Calculated properties

Crystal  Symmetry  Case  Method  Adsorption energy of CO by HSE06+D4 [eV]
ordered Mg0.25Zn0.75O(210) slab  Pmn21  slab: large  the study of adsorption in HSE06+D4 (starting from r²SCAN's structures)  -0.60
MnMgLa2O6(10-14) slab  R-3  -  the study of adsorption in HSE06+D4 (starting from r²SCAN's structures)  -0.94
MoNa3Cl6(0001) slab  P-31c  -  the study of adsorption in HSE06+D4 (starting from r²SCAN's structures)  -0.23
CuGeSiP3(010) slab  Cm  -  the study of adsorption in HSE06+D4 (starting from r²SCAN's structures)  -0.62
SmMoO4Cl  C2/m  (001) surface  the study of adsorption in HSE06+D4 (starting from r²SCAN's structures)  -0.51
hexagonal close-packed Zr(0001) slab  -  -  the study of adsorption in HSE06+D4 (starting from r²SCAN's structures)  -3.824
pyrite-type MgTe2(100) slab  Pa-3  -  the study of adsorption in HSE06+D4 (starting from r²SCAN+rVV10's structures)  -0.52
IrNiSi(111) slab  F-43m  -  the study of adsorption in HSE06+D4 (starting from r²SCAN's structures)  -2.04
YPaO4  I41/amd  (112) surface  the study of adsorption in HSE06+D4 (starting from r²SCAN's structures)  -0.35
CdZn3Se4  P-43m  (100) surface  the study of adsorption in HSE06+D4 (starting from r²SCAN's structures)  -0.25
Hg5CsCl11(010) slab  C2/m  -  the study of adsorption in HSE06+D4 (starting from r²SCAN+rVV10's structures)  -0.19
VTaO5(100) slab  Pnma  -  the study of adsorption in HSE06+D4 (starting from r²SCAN's structures)  -0.56